Calculated properties

formula, system, theory, remark, result
gaseous Y(CH3)Cp2, -, ωB97X-D3(BJ), -, dipole moment 1.69 D
gaseous Y(OH)(OiPr)2, name: hydroxodiisopropoxoyttrium, ωB97M-V without VV10//ωB97X-D3(BJ), -, dipole moment 0.17 D
gaseous La(NCO)3, name: tris(isocyanato)lanthanum, ωB97M-V without VV10//ωB97X-D3(BJ), -, dipole moment 3.91 D
gaseous Pt(CH3)CpCl2, -, ωB97X-D3(BJ), -, dipole moment 7.48 D
gaseous MoO2Cl2(thf), name: dichlorodioxo(tetrahydrofuran)molybdenum, ωB97M-V without VV10//ωB97X-D3(BJ), -, dipole moment 5.46 D
gaseous MoO(Si(CH3)3(O))Cl3, -, ωB97X-D3(BJ), -, dipole moment 4.74 D
gaseous WH3Cl2, -, ωB97X-D3(BJ), -, dipole moment 0.07 D
gaseous RhH(SiCl3)Cl3, -, ωB97X-D3(BJ), "a species has a lower, rearranged form", dipole moment 4.90 D
gaseous Sc(C12H24N3)3 (C12H24N3 has SMILES CC(C)N=C([N-]C(C)C)N1CCCCC1), "from the P-1 structure with 2 formula units per primitive unit cell, hypothetical, modelled on the Ce analogue's crystal packing", rev-vdW-DF2, -, dipole moment 0.12 D; mean Sc-N bond length 2.227 Å
gaseous W((CH3)3CN)2(N(CH3)2)(SiH3), -, ωB97X-D3(BJ), -, dipole moment 2.73 D
"gaseous Ta(C15H28N3)2(C3H9NSi)(NMe2) (C15H28N3 has SMILES CN(C)C(=NC1CCCCC1)[N-]C1CCCCC1, C3H9NSi has SMILES C[Si](C)(C)[N-2])", "from the P21/c crystal, 4 f.u. per primitive cell", rev-vdW-DF2, -, dipole moment 3.55 D; mean Ta-N bond length 2.146 Å
gaseous IrH(SiCl3)(EtCp), -, ωB97X-D3(BJ), -, dipole moment 4.13 D
gaseous NiCl(NO), -, ωB97X-D3(BJ), spin-contaminated, dipole moment 3.34 D
gaseous Ti(CH2)(CH3)Cp2, -, ωB97X-D3(BJ), -, dipole moment 1.47 D